PBEsol+U predicts that Li8ZrO6 in R-3, rhombohedral (under 9 GPa pressure) has an average volume per atom of 8.3 Å³ per atom.